According to PBEsol, Ni3RuLa2As4 (C222, No. 21) has a DOS within ~0.4 eV of EF of 0.560 states/eV per atom.
At the HSE06 level, Cl substituting for Te (site 5 of 6) in HfMo3Se2Te6 (P3m1) (1 in 24) shows a DOS within ~0.4 eV of EF of 0.232 states/eV per atom.
According to vdW-DF2, TiZrSe4 (P2/m, No. 10) has a DOS within ~0.4 eV of EF of 0.312 states/eV per atom.
According to PBEsol, VTi2HfSi8 (P1, No. 1) has a DOS within ~0.4 eV of EF of 0.410 states/eV per atom.
According to HSE06, Pt_Ni in Al5NiIrRu3 (P4mm, No. 99) (sublattice concentration 1/4) has a DOS within ~0.4 eV of EF of 0.290 states/eV per atom.
According to r²SCAN, Pt substituting for Ru in BaRuIn3 (R-3m) (1 in 7) has a DOS within ~0.4 eV of EF of 0.507 states/eV per atom.
According to r²SCAN, a neutral Y vacancy (6-fold site) in Y8BTe4S3 (R-3m) (32-atom cell) has a DOS within ~0.4 eV of EF of 0.314 states/eV per atom.
At the r2SCAN+D3(BJ) level, AgPd5 (P4/mmm, No. 123) shows a DOS within ~0.4 eV of EF of 1.373 states/eV per atom.
At the r²SCAN level, Au_Ti (site 2 of 2) in D024 Pd3Ti (sublattice concentration 1/12) shows a DOS within ~0.4 eV of EF of 0.335 states/eV per atom.
At the PBEsol level, a neutral Ni-on-Y antisite in Y2IrNi3 (R-3m) (24-atom cell) shows a DOS within ~0.4 eV of EF of 0.890 states/eV per atom.
According to LDA, W_Mo (next to 6 Se) in a sheet of Mo2NbSe4Te2 (sublattice concentration 1/6) (remark: doubtful: the cells may differ in a second way, such as a distortion that only some of them made, so their differences needn't come from the stated change) has a DOS within ~0.4 eV of EF of 0.568 states/eV per atom.
At the r2SCAN+SOC level, Bi3AuCa4 (P4/mmm, No. 123) shows a DOS within ~0.4 eV of EF of 0.301 states/eV per atom.
At the HSE06 level, Pt_Ag in AgAu5 (P-6m2, No. 187) (sublattice concentration 1/4) (remark: doubtful) shows a DOS within ~0.4 eV of EF of 0.281 states/eV per atom.
At the r²SCAN level, Si2C (Cm) shows a DOS within ~0.4 eV of EF of 0.101 states/eV per atom.
At the SOGGA level, Cd_Al in AlGa3Ca (I4mm, No. 107) (sublattice concentration 1/9) shows a DOS within ~0.4 eV of EF of 0.267 states/eV per atom.
According to BEEF-vdW, Sc12TiIn3 (P4/mmm) has a DOS within ~0.4 eV of EF of 1.457 states/eV per atom.
According to r2SCAN+SOC, V_In^{0} (next to 2 N) in Ga2In2N3As (Cm, No. 8) (32-atom supercell) has a DOS within ~0.4 eV of EF of 0.069 states/eV per atom.
According to PBEsol, Al2La6O (Fm-3m, No. 225) has a DOS within ~0.4 eV of EF of 1.083 states/eV per atom.
According to HISS, Sb_S (next to 3 Nb) in a sheet of Nb2NiS4Se2 (sublattice concentration 1/12) has a DOS within ~0.4 eV of EF of 0.139 states/eV per atom.
According to HSE06, Fe_V (site 4 of 5) in AuV12Si3 (Pmmm, No. 47) (sublattice concentration 1/24) has a DOS within ~0.4 eV of EF of 0.737 states/eV per atom.
At the vdW-DF-cx level, Pb_In (site 2 of 4) in In5Rh (Pmma, No. 51) (sublattice concentration 1/20) shows a DOS within ~0.4 eV of EF of 0.369 states/eV per atom.
According to PBEsol, V_N^{0} in FeSr3N3 (P63/m, No. 176) (28-atom supercell) has a DOS within ~0.4 eV of EF of 0.410 states/eV per atom, a spin polarization near the Fermi level of -9.64 %, a net μ_spin per cell of 0.853 Bohr magnetons and a maximum local spin moment of 1.445 Bohr magnetons.
According to HSE12, a neutral Zr-on-Zn antisite in ZrMoZn4 (F-43m) (24-atom cell) (remark: doubtful: the average over energy may be far from the value at the Fermi level itself, and can even change the other way) has a DOS within ~0.4 eV of EF of 0.348 states/eV per atom.
At the r2SCAN+D3(BJ)-ATM+SOC level, AgIrBa2N (P4/mmm, No. 123) shows a DOS within ~0.4 eV of EF of 0.374 states/eV per atom.
At the PBEsol level, As_i^{0} in NiUAs2 (P4/nmm, No. 129) (32-atom supercell) shows a DOS within ~0.4 eV of EF of 1.492 states/eV per atom, a net μ_spin per cell of 0.007 Bohr magnetons and a maximum local spin moment of 1.628 Bohr magnetons.
According to HSEsol, Sb_Sn in Sn3NiPd2Sc3 (P31m, No. 157) (sublattice concentration 1/9) has a DOS within ~0.4 eV of EF of 0.273 states/eV per atom.
At the r2SCAN+D3(BJ)-ATM level, AlPtHf (P-62c, No. 190) shows a DOS within ~0.4 eV of EF of 0.359 states/eV per atom.
At the HSE03 level, Ta substituting for Zr in Zr2RuPt3Si4 (P-4m2) (1 in 8) shows a DOS within ~0.4 eV of EF of 0.246 states/eV per atom.
At the r2SCAN+SOC level, Bi3In3Se8 (R-3m, No. 166) shows a DOS within ~0.4 eV of EF of 0.298 states/eV per atom.
According to OFR2, A15 triniobium tin has a DOS within ~0.4 eV of EF of 1.154 states/eV per atom.
According to PBEsol, Mn_Ru in Ir3Ru (P63/mmc, No. 194) (sublattice concentration 1/6) has a DOS within ~0.4 eV of EF of 1.060 states/eV per atom, a spin polarization near the Fermi level of 4.43 %, a net μ_spin per cell of 2.128 Bohr magnetons and a maximum local spin moment of 2.568 Bohr magnetons.
According to r²SCAN, GaRhFeZr (F-43m, No. 216) has a DOS within ~0.4 eV of EF of 0.247 states/eV per atom.